With r²SCAN, we obtain for MgCoNi6H2 (No. 225) a net magnetic moment of 0.45 μB per atom. With GGA-PBE, we obtain for RbCuO (I4/mmm) a net magnetic moment of 0.00 μB per atom. With r2SCAN+rVV10, we obtain for Sc3CNCl2 (No. 156) a net magnetic moment of 0.00 μB per atom. Calculations on YAlC (No. 129) with r²SCAN yield a net magnetic moment of 0.00 μB per atom. Calculations on TaOIBr (C2/m) with r2SCAN+rVV10 yield a net magnetic moment of 0.00 μB per atom. With r²SCAN, we obtain for Eu2RhH4 (No. 139) a net magnetic moment of 1.97 μB per atom. Calculations on Na2HgSnSe4 (No. 82) with HSE yield a net magnetic moment of 0.00 μB per atom. With r²SCAN, we obtain for NiPtHg4 (No. 123) a net magnetic moment of 0.00 μB per atom. With r2SCAN+U, we obtain for SrFe2F6 (No. 70) a net magnetic moment of 0.89 μB per atom. Calculations on PbMn2ZrO6 (Pmc21) with r2SCAN+rVV10 yield a net magnetic moment of 0.80 μB per atom. With r²SCAN, we obtain for Ce2NpO6 (No. 164) (remark: the magnetic order is undecided) a net magnetic moment of 0.33 μB per atom. With r2SCAN+rVV10, we obtain for KCuThS3 (Cmcm) a net magnetic moment of 0.00 μB per atom.